Calculations on vysotskite (palladium monosulfide) (space group P42/m, No. 84) with r2SCAN+rVV10 yield a net spin moment of 0.00 μB/atom.
With r2SCAN+U, we obtain for Fe2GeO5 (space group P1, No. 1) an energy lowering from the most stable collinear to a non-collinear spin structure of 0.0 meV per magnetic atom, a noncollinear stabilization energy with the crystal structure held fixed of 0.0 meV per magnetic atom, an energy gain of noncoplanar order over the lowest coplanar or collinear state of 0.0 meV per magnetic atom, a stabilisation energy of the lowest-energy order found (collinear or non-collinear) with respect to the candidate's own magnetic order of 0.0 meV per magnetic atom, a net magnetisation per magnetic atom with non-collinear spins allowed of 2.50 μB and a net magnetization μ₀M with unconstrained spin directions of 0.72 T.
With r2SCAN meta-GGA, we obtain for NaRhC2N2 (space group Cm, No. 8) a mean atomic volume of 15.7 Å³ per atom.
With GGA-PBE, we obtain for UNi2P2 (space group I4/mmm) a formation energy from the elements of -0.80 eV per atom.
With r2SCAN meta-GGA, we obtain for SrBeSiO4 (space group P63) a formation energy from the elements of -3.19 eV per atom.
In the lab, LaB3O6 (C2/c) shows a density of 4.2 g/cm³ (single crystal, X-ray density, X-ray diffraction). Calculations on lanthanum metaborate (space group C2/c, No. 15) with GGA-PBE yield a mass per unit volume of 4.10 g/cm3, an energy above the convex hull of competing phases of 3 meV per atom and a cohesive energy (E_coh) of 6.93 eV per atom.
With r2SCAN meta-GGA, we obtain for Be2Li (space group Fd-3m, No. 227) a mass per unit volume of 1.35 g/cm3, a cohesive energy (E_coh) of 2.94 eV per atom and an electronic density of states at the Fermi level N(E_F) of 0.26 per eV per atom.
Calculations on TlFe(CO3)2 (space group R-3c) with r2SCAN meta-GGA yield a mean atomic volume of 12.9 Å³ per atom.
With r2SCAN meta-GGA, we obtain for CsSrMn2Sb4 (space group P4mm) a stabilization energy of the best altermagnetic state over the best non-altermagnetic state of 0.0 meV per magnetic atom, a mean altermagnetic spin-splitting energy ⟨ΔE⟩ of 0.073 eV, a largest altermagnetic band splitting of 0.40 eV and a maximum spin polarization of the current over all directions of 4 %.
Calculations on hexagonal perovskite barium nickel trioxide with r2SCAN+U yield a modulus of elasticity in shear of 29 GPa and an elastic modulus (E) of 80 GPa.
Calculations on Rb2NaLiTe2 (space group P-4m2) with r2SCAN meta-GGA yield a net spin moment of 0.00 μB/atom.
Calculations on V2Cs3Br9 (space group P63/mmc, No. 194) with r2SCAN+U yield a mean atomic volume of 34.5 Å³ per atom.
With r2SCAN meta-GGA, we obtain for ordered MnSe0.5S0.5 (space group P-6m2, No. 187) a largest altermagnetic band splitting of 1.06 eV, a mean altermagnetic spin-splitting energy ⟨ΔE⟩ of 0.202 eV and a stabilization energy of the best altermagnetic state over the best non-altermagnetic state of 55.8 meV per magnetic atom.
Calculations on CsAuF3 (space group I4/mmm) with HSE06 hybrid DFT yield a calculated band-gap energy of 1.78 eV.
Experiment gives Cr2Se3 (γ) a formation enthalpy of -246.7 kJ/mol, or -0.51138 eV/atom (298 K). With GGA-PBE, we obtain for rhombohedral chromium sesquiselenide a formation energy from the elements of -0.53 eV per atom.
With HSE06 hybrid DFT, we obtain for RbSb4F13 (space group I4/m, No. 87) a calculated band-gap energy of 6.12 eV.
With r2SCAN+U, we obtain for Co4K3O8 (space group P4mm, No. 99) a formation energy from the elements of -1.27 eV per atom.
With r2SCAN meta-GGA, we obtain for YCrF6 (space group R-3) a mass per unit volume of 3.50 g/cm3, an energy above the convex hull of competing phases of 44 meV per atom and a cohesive energy (E_coh) of 5.36 eV per atom.
With r2SCAN meta-GGA, we obtain for MoCrLi2S4 (space group P2/m, No. 10) a mass per unit volume of 3.72 g/cm3, an energy above the convex hull of competing phases of 61 meV per atom and a cohesive energy (E_coh) of 4.17 eV per atom.
With HSE06 hybrid DFT, we obtain for AgMgF5 (space group P-1) a calculated band-gap energy of 3.14 eV.
Calculations on Hg2Sr (space group Imma, No. 74) with r2SCAN meta-GGA yield a mass per unit volume of 9.54 g/cm3, an energy above the convex hull of competing phases of -45 meV per atom, a cohesive energy (E_coh) of 1.47 eV per atom and an electronic density of states at the Fermi level N(E_F) of 0.58 per eV per atom.
With GGA-PBE, we obtain for ScGd2NaS5 (space group Cmcm, No. 63) a formation energy from the elements of -1.88 eV per atom.
With r2SCAN meta-GGA, we obtain for Os2NiO6 (space group P-31c, No. 163) a mean atomic volume of 10.2 Å³ per atom.
With GGA-PBE, we obtain for KB2F7 (space group C2, No. 5) a calculated min. direct gap of 7.79 eV.